DFT-r2SCAN run on Sc3Se4 in C2/m finished: average Sc Bader charge = 1.73 e, average Se Bader charge = -1.30 e
DFT-r2SCAN run on Ta5Ru6In in P2/m finished: intensity reflection coefficient at 450 nm = 55 %, intensity reflection coefficient at 550 nm = 54 %, intensity reflection coefficient at 633 nm = 52 %, intensity reflection coefficient at 650 nm = 52 %
DFT-r2SCAN run on ordered YGa0.5Al1.5 in Pmm2 finished: calculated electronic band gap = 0.00 eV
r2SCAN+U run on Mn3Fe2O8 in C2/m finished: principal EFG component Vzz at the Fe site = 15.7 ×10²¹ V/m², EFG asymmetry parameter η at the Fe site = 0.07
r2SCAN+rVV10 run on Y6AlTe3Se2 in C2/m finished: E_form = -1.54 eV per atom
r2SCAN+rVV10 run on V3Te2Se4 in P3m1 finished: logarithmic volume derivative of the magnetic moment = 0.50, modulus of hydrostatic compression = 30.6 GPa
DFT-r2SCAN run on ZrMo5 in C2/m finished: imaginary part of the interband dielectric function at 3 eV = 23, imaginary part of the interband dielectric function at 5 eV = 16
DFT-r2SCAN run on TiTa3Al2C2 in P3m1 finished: plasma frequency ωp = 3.88 eV, root-mean-square Fermi velocity = 4.90 ×10⁵ m/s, ρλ = 17.5 ×10⁻¹⁶ Ω m², lowest free-carrier plasma energy = 2.00 eV, ωp,max = 4.53 eV, ρλ along the most favorable axis = 13.2 ×10⁻¹⁶ Ω m²